Simulation summary

Calculations on a Cr_Al center in corundum (alumina) (charge -1, spin 2, about C1 symmetry, nucleus: Al with 6 O at 1.85 to 1.99 Å, 3.47 Å from the atom with the most spin) with HSE06 hybrid DFT (remark: the isotropic part lacks core polarization) yield an a_iso(²⁷Al) of 2.73 MHz and a ²⁷Al dipolar hyperfine coupling b (A_∥ = a_iso + 2b) of 0.57 MHz.
With r2SCAN+rVV10, we obtain for one Se atom on a suspended h-BN monolayer with a B-centred tetravacancy (the B and its three nearest neighbours removed) (as landed) a harmonic wavenumber ν̃ of the highest-frequency guest mode (rigid membrane) of 260 cm^-1, a 2nd highest harmonic wavenumber of the guest with the sheet frozen of 250 cm^-1 and a guest harmonic frequency ω (mode 3 in descending order, sheet held stationary) of 106 cm^-1.
Calculations on Cl on O's site in amorphous Ga-Zn oxide (Ga:Zn = 1:1) (at an O site originally bonded to Ga at 1.84 Å, Ga at 1.86 Å, Zn at 1.94 Å) with HSE06 (relaxed in HSE06) (remark: a learned potential made the glass; not checked against measurements; one site in one model; includes a lasting rearrangement of the glass) yield an energy change on filling the oxygen vacancy from ½Cl₂ (charge 0 before and +1 after, Fermi level at the conduction band edge, negative if favourable) of -0.92 eV and an energy change on filling the oxygen vacancy from ½Cl₂ (charge +2 before and +1 after, Fermi level at the conduction band edge, negative if favourable) of -2.11 eV.
Calculations on cubic BN (F-43m) with Ge at 3.12% of the B positions and a dopant density of 2.7 × 10²¹ /cm³ (periodic neutral impurities, r2SCAN lattice of the undoped host, spin-orbit coupling neglected) with r2SCAN meta-GGA (remark: not checked against measurements) yield an E_F − E_C (undoped host with the same number of electrons in jellium) of 0.743 eV.
Calculations on a Ga atom (with a share of the trapped electrons; neighbours O at 1.88, 1.91 and 2.06 Å; nearest metal In at 2.65 Å; 1.59 Å from the defect) at an O vacancy with one H 2.9 Å away (charge -1; as H on metal; the missing O was bonded to 2 In, 1 Ga and 1 Zn; the metals nearest to the vacant site are Ga at 1.6 Å, In at 1.9 Å, Zn at 2.3 Å, In at 2.3 Å and Zn at 3.0 Å) in amorphous multicomponent oxide with In, Ga and Zn cations in a mole ratio of 2:1:1 with r2SCAN meta-GGA (remark: such values missed their lab check; a learned potential made the glass; it may ionize in a larger cell; metals trap two of the electrons, and in HSE06 such forms are almost never as stable as charge +1; the sign means little, as η is near 1) yield a ⁷¹Ga QCC (C_Q) of 16.7 MHz and a quadrupole asymmetry parameter η of 0.92.
Calculations on HBr on AlN(0001) with 0.75 F per top Al atom (coverage 1.00 per nm², reacted: split into Br (on Al) and H (on F), 1 Br-H bond opened) with r2SCAN+rVV10 (remark: not checked against measurements; the slab has an unscreened polarization field; other products may be lower) yield a reactive adsorption energy from the gas (negative if exothermic) of -1.37 eV.
With r2SCAN on HSE06 geometries, we obtain for a Nb_Zr center in monoclinic zirconia (P2₁/c) (charge 0, spin 1/2, about C1 symmetry, nucleus: Zr with 7 O at 2.04 to 2.28 Å, 3.32 Å from the atom with the most spin) (remark: not checked against measurements) a ⁹¹Zr nuclear quadrupole coupling constant (NQCC) of -22.6 MHz.
Calculations on the Liᵢ-Ti_Hf associate in baddeleyite-type hafnium oxide (charge -1, spin 1, about C1 symmetry, nucleus: O with 1 Li at 2.14 Å, 3 Hf at 2.16 to 2.22 Å and 1 Ti at 2.29 Å, 2.29 Å from the atom with the most spin) with DD-PBE0 on HSE06 geometries yield a ¹⁷O Fermi contact term of 0.98 MHz, an A_dip(¹⁷O) (A∥ = A_iso + 2A_dip) of -0.81 MHz, a ¹⁷O quadrupole coupling constant of 0.78 MHz and a site spin magnetisation (Voronoi-cell integration) of 0.028 electrons.
Calculations on Ge(100)-(2×1), with one H on each dimer atom, after adsorbing 18.8 O per nm² (1.28 nm² cell) with r2SCAN+rVV10 (remark: a rebuilt layer, which a real surface needn't reach; this method missed its lab check on level shifts) yield a change in vacuum level on surface modification, aligned to the potential in the slab interior of 1.69 eV.
With rev-vdW-DF2, we obtain for NH₂NH on Cp-precovered Ru(101̄5) (1.8 Cp/nm²) (simulation cell of 1.69 nm² in the surface plane) (remark: this method missed its lab check on clean surfaces) a formation energy w.r.t. NH₃(g) + H₂(g) of 0.21 eV.
With TASK on r2SCAN geometries, we obtain for cubic BN (F-43m) with Sn at 6.25% of the B positions and a dopant density of 5.3 × 10²¹ /cm³ (periodic neutral impurities, r2SCAN lattice of the undoped host, spin-orbit coupling neglected) (remark: not checked against measurements; the mass is rough, as the band is strongly mixed) a band velocity at the Fermi surface normalized to the undoped band's (corrected for the dopant array's band folding) of 0.80.
With optB86b-vdW on r2SCAN geometries, we obtain for an Agᵢ center in niobium (Im3̄m) (remark: not checked against measurements) an Ag defect formation energy (reference: elemental bulk Ag) of 4.32 eV.
Calculations on an O atom (bonded to C, and to In of the surface) of intact adsorbed acetic acid on adsorbate-free In₂O₃(111) in the bixbyite structure (θ = 0.56 nm⁻²) with r2SCAN on r2SCAN+rVV10 geometries (remark: at best metastable, as a reacted form is lower) yield a ground-state q_Bader(O) of -1.23 e, an O Bader charge (core-hole state, incl. hole charge) of -0.72 e and an increase in the adsorbate's Bader electron population with the core hole (an overestimate of the charge transfer) of 0.35.
With PBEsol ΔSCF on HSE06 geometries, we obtain for an N atom (bonded to 3 Si at 1.69 to 1.78 Å; 4.3 Å from the defect's centre; 1.7 Å into the amorphous Si2N2O from the interface) at an N vacancy (charge +1; 0.7 Å into the amorphous Si2N2O from the interface) in a stack of Si₂N₂O/Si(001) interface (remark: atoms' shifts narrowly missed their lab check; one small model of the interface; atoms move off their sites) a ΔE_B^final(N 1s), screening term only, vs. the same atom without the defect of -0.17 eV.
Calculations on gaseous Ni(OH)(hfac) (name: (hexafluoroacetylacetonato)(hydroxo)nickel) with binary-encounter-Bethe (BEB) theory on Hartree-Fock orbitals with an ωB97M-V threshold (remark: not checked against measurements; its ionization threshold is unsure) yield a total electron-impact ionization cross section at 12 eV of 0.204 Å², a total electron-impact ionization cross section at 15 eV of 0.831 Å², a total electron-impact ionization cross section at 20 eV of 2.58 Å², a total electron-impact ionization cross section at 30 eV of 7.73 Å², a total electron-impact ionization cross section at 50 eV of 14.1 Å² and a total electron-impact ionization cross section at 70 eV of 17.0 Å².
With HSE06 hybrid DFT, we obtain for a Heᵢ center in c-boron nitride (lowest-energy structure on the migration pathway) (remark: not checked against measurements) a relaxation volume of the defect with charge 0 of 3.9 Å3.
With transition-state theory on RPBE with r2SCAN+rVV10's prefactor, we obtain for a single Bi adatom on the Al(110) surface (remark: the same calculation in r2SCAN+rVV10 missed its lab check on barriers; the prefactor is assumed, and may be tenfold off) a rate constant k_ex(25 °C) per path for exchange with a surface atom of 16 s⁻¹, a rate constant k_ex(100 °C) per path for exchange with a surface atom of 2400 s⁻¹, a rate constant k_ex(250 °C) per path for exchange with a surface atom of 720000 s⁻¹ and a rate constant k_ex(400 °C) per path for exchange with a surface atom of 1.7e+07 s⁻¹.
Calculations on interstitial Mn in a-SiCN:H with 39 at.% H (in the 0 charge state, mean over the most stable site of each cell) with HSE06 on r2SCAN geometries (remark: not checked against measurements; the glass is a bond-switching model; the glass settled further in some cells) yield a solution energy referenced to the isolated Mn atom of -1.65 eV.
Calculations on Al(CH₃)(ads) → Al(ads) + CH₃(ads) on Pt(111) with rev-vdW-DF2 (remark: a much lower path may exist) yield a length of the breaking Al-C bond in the transition state of 2.56 Å, an absolute value of the transition-state imaginary frequency, frozen slab of 69 cm^-1, a net adsorbate charge at the transition state from Bader analysis of 1.40 e and a zero-point energy contribution to the forward activation barrier of -0.01 eV.
With ωB97M-V with measured sublimation enthalpies and rev-vdW-DF2's formation energy of the solid, we obtain for the reaction 1/2 [RuCl2(CO)3]2(g) + 3 [Al(CH3)2Cl]2(g) → RuAl2(s) + 4 Al(CH3)Cl2(g) + 3 CO(g) + 8 CH3(g) (remark: this method missed its lab check) an enthalpy of reaction at 298 K of 16.15 eV.
With rev-vdW-DF2, we obtain for the reaction Mo(CH2CHCH2)Cp(CO)2(g) + 23/3 O3(g) → Mo(s) + 10 CO2(g) + 5 H2O(g) (remark: this method missed its lab check, putting depositions too far uphill) a reaction energy from total electronic energies of -58.51 eV, a ΔG at 200 °C with each gas at 1 bar of -62.18 eV, a ΔG at 300 °C with each gas at 1 bar of -63.03 eV and a ΔG at 400 °C with each gas at 1 bar of -63.85 eV.
With harmonic transition-state theory on r2SCAN+rVV10//rev-vdW-DF2, we obtain for the reaction NiH(tmeda)Cl* + H* → Ni(tmeda)Cl* + H2* on Al-terminated NiAl(100) (tmeda: tetramethylethylenediamine) (remark: the same calculation in rev-vdW-DF2 missed its lab check on barriers; the saddle has no imaginary mode on a rigid slab) a log10(k_f/s⁻¹) at 200 °C, per site at unit coverages of -6.0, a log10(k_f/s⁻¹) at 300 °C, per site at unit coverages of -2.6, a log10(k_f/s⁻¹) at 400 °C, per site at unit coverages of -0.2 and a base-10 logarithm of the per-site reverse rate constant in s⁻¹ at 300 °C and unit coverages of 5.4.
With r2SCAN meta-GGA, we obtain for an O atom (of a hydroxyl; neighbours Ga at 1.93 Å (which has 4 O), Zn at 2.06 Å (4 O), In at 2.31 Å (6 O); H at 0.982 Å; 0.98 Å from the defect) at interstitial H (charge +1; as a hydroxyl; nearest metals Ga at 2.4 Å, Zn at 2.5 Å, Ga at 2.7 Å, Zn at 2.8 Å and In at 2.9 Å) in amorphous In-Ga-Zn oxide (In:Ga:Zn = 1:1:2) (remark: such values missed their lab check; a learned potential made the glass) a ¹⁷O NMR quadrupolar coupling parameter C_Q of -5.79 MHz and a quadrupole asymmetry parameter η of 0.10.
With r2SCAN + dilute-defect thermodynamics, we obtain for ReAl₆ (Cmcm) (Al excess of 0.2 at.%) (remark: this method missed its lab check on diffusion in compounds; a lower path may exist; may depend on the cell's size) an effective activation energy for divacancy-mediated diffusion along the a axis at 300 °C (formation + migration) of 4.67 eV.
With RPBE//rev-vdW-DF2, we obtain for the dissociation of adsorbed SiCl₂N(CH₃)₂ into adsorbed N(CH₃)₂ and SiCl₂ on the Si-terminated Mo₅Si₃(110) surface an E_a from the adsorbed reactant of 0.36 eV.
Calculations on an O atom (bonded to 2 In and 2 Zn; 3.02 Å from the defect) at interstitial H (charge -1; as H on metal; nearest metals In at 1.8 Å, Zn at 1.9 Å, In at 2.8 Å, Zn at 2.9 Å and In at 2.9 Å) in amorphous InZnO_x (In/Zn = 5/1) with LAK on r2SCAN geometries (remark: such values missed their lab check; a learned potential made the glass; usually not the lowest form at this charge) yield a ¹⁷O NMR quadrupolar coupling parameter C_Q of -2.32 MHz.
Calculations on the reaction SiCl3F* → SiCl2F* + Cl* on Si-terminated HfSi(210) (axes b < c < a) with RPBE//rev-vdW-DF2 (remark: not checked against measurements) yield a ΔE_rxn (species adsorbed separately) of -1.78 eV.
With HSE06 on r2SCAN geometries, we obtain for an O atom (bonded to 1 In and 3 Zn; 2.91 Å from the defect) at an O vacancy (charge +2; the missing O was bonded to 3 In and 1 Zn; nearest metals In at 2.2 Å, Zn at 2.2 Å, In at 2.5 Å, In at 2.5 Å and Zn at 3.2 Å) in amorphous In-Zn oxide (In:Zn = 1:2) (remark: such values missed their lab check; a learned potential made the glass; includes a lasting rearrangement of the glass) a ¹⁷O NMR quadrupolar coupling parameter C_Q of 3.71 MHz.
With RPBE on r2SCAN geometries, we obtain for a recoiling In atom in InGaAs2 (CuAu-ordered zinc blende structure, bonded to 4 As, 144-atom cell at 0 K, kicked about 3° off [111], 2° from pointing at a bonded neighbour, on a line that passes 0.1 Å from the As atom 2.6 Å ahead, one trajectory after a recoil of 10.9 eV) (remark: not checked against measurements) a maximum potential energy along the trajectory relative to the perfect crystal of 7.94 eV.
Calculations on C-substituted AlSb (F-43m, 3.12% C occupancy on the Al site, 5.4×10²⁰ cm⁻³) (without spin-orbit coupling, r2SCAN+rVV10 cell size and shape kept as before doping, periodically spaced neutral dopants) with LAK on r2SCAN geometries (remark: not checked against measurements) yield a doping-induced valence band edge shift (aligned at the host cores) of 0.008 eV, a spectral weight P_Km(k) of the valence band edge state of 97 %, a C share of the VB edge of 0.6 %, a VBM exchange splitting ΔE_ex (minority − majority) of 0.016 eV, a ΔE_CBM (doped minus undoped, host cores aligned) of -0.015 eV and a Bloch character retained by the conduction band edge of 70 %.
With G0W0@ωB97X-D3(BJ)//ωB97X-D3(BJ), we obtain for gaseous RhCl2Br (name: bromodichlororhodium) (remark: not checked against measurements; a ground state's spin is unsure) a binding energy of occupied level 1 counted down from the HOMO, degenerate levels counted once of 10.0 eV, a binding energy of occupied level 2 counted down from the HOMO, degenerate levels counted once of 10.1 eV, a binding energy of occupied level 3 counted down from the HOMO, degenerate levels counted once of 10.3 eV, a binding energy of occupied level 4 counted down from the HOMO, degenerate levels counted once of 11.1 eV, a binding energy of occupied level 5 counted down from the HOMO, degenerate levels counted once of 11.7 eV and a binding energy of occupied level 6 counted down from the HOMO, degenerate levels counted once of 12.0 eV.
Calculations on CCCC(CF₂)O(ads) → CCCC(CF)O(ads) + F(ads) on Al/Cu-terminated θ-CuAl₂(101) with harmonic transition-state theory on optB88-vdW//rev-vdW-DF2 (remark: the same calculation in rev-vdW-DF2 missed its lab check on barriers; the surface itself rearranges) yield a log10 of the forward rate constant in s⁻¹ at 200 °C of 11.0, a log10 of the forward rate constant in s⁻¹ at 300 °C of 11.2, a log10 of the forward rate constant in s⁻¹ at 400 °C of 11.4 and a base-10 logarithm of the per-site reverse rate constant in s⁻¹ at 300 °C and unit coverages of -4.6.